Formula & Symmetry & Case & Method & Remark & Change in net spin moment caused by a single vacancy [μ_B] \\
\hline
Al4 Au4 La3 & Immm & neutral Al vacancy defect (VAl) & r2SCAN & - & 0.00 \\
Ag1 Ge1 In1 Se4 & I-4 & neutral Se vacancy defect (VSe) & HSE06 & - & 0.00 \\
N4 Sn1 Sr4 & P-1 & neutral N vacancy defect (VN) & r2SCAN & unsure & 0.00 \\
Al1 B2 Bi1 O6 & C2 & neutral O vacancy defect (VO) & r2SCAN & - & 0.00 \\
Hf4 N6 Sr1 & C2/m & neutral N vacancy defect (VN) & r2SCAN & - & 0.00 \\
PbBi2S4 & Pnma & neutral S vacancy & r²SCAN+rVV10 & - & 0.00 \\
Cu3 Pd2 & P4/mmm & neutral Pd vacancy defect (VPd) & r2SCAN & - & 0.00 \\
Rh1 Si1 Ti1 & Pnma & neutral Ti vacancy defect (VTi) & r2SCAN & - & 0.00 \\
Ca2 N2 Pt1 & Immm & neutral N vacancy defect (VN) & r2SCAN & - & 0.72 \\
O3-NaCrO2 & R-3m & neutral Cr vacancy & r²SCAN+U & - & 0.00 \\
Sm2GaTe & Cmcm & neutral Ga vacancy & r2SCAN & 4f moments left out & -1.27 \\
Zn2SiO4 & R-3 & neutral O vacancy & r2SCAN & - & 0.00 \\
Mo2GaC MAX phase & P63/mmc & neutral Ga vacancy & r2SCAN & - & 0.00 \\
Br1 Mo1 S1 & F-43m & neutral Mo vacancy defect (VMo) & r²SCAN+rVV10 & - & 0.00 \\
Lu2CdS4 & Fd-3m & neutral Cd vacancy & r2SCAN & - & 0.00 \\
MnTaO4 & P-1 & neutral O vacancy & r²SCANh & - & 2 \\